| Crystal | Symmetry | System | Theory | Remark | Result | experiment |
|---|---|---|---|---|---|---|
| VBSeS3 | P-1 | - | r2SCAN+rVV10 | - | energy of formation -0.67 eV per atom | - |
| (100) LiGaSiSe4 surface | I222 | - | r2SCAN meta-GGA | - | surface energy 0.06 J/m² | - |
| SrSc3As3 | P63/mmc | - | r2SCAN meta-GGA | the magnetic order is undecided | largest atomic moment 0.40 μB; magnetisation 0.00 T; size of the spin polarisation at Fermi level 0.00 %; lead of parallel spins over the best other order 0.0 meV per magnetic atom | - |
| MnSn3 | P-1 | - | PBEsol+DMFT at 600 K with a fixed double counting, paramagnetic | - | paramagnet's gap by DMFT 0.0 eV; largest instantaneous local moment along one axis by DMFT 3.40 μB; lasting local moment by DMFT 3.18 μB | - |
| FeBe2B2 | Pnnm | - | r2SCAN meta-GGA | - | volume 8.2 Å³ per atom | - |
| Sr3CoNbN4 | Pnna | - | r2SCAN meta-GGA | - | calculated band gap 1.65 eV | - |
| CrTiSiO5 | C2/c | - | r2SCAN+U | - | calculated band gap 1.31 eV | - |
| Bi2O3 | I4/m | spin-restricted | r2SCAN meta-GGA | - | density 5.25 g/cm³; cohesive energy 3.67 eV/atom | Bi2O3 (monoclinic, P21/c): density 9200 kg/m³, cohesive energy 3.573 eV per atom (0 K) |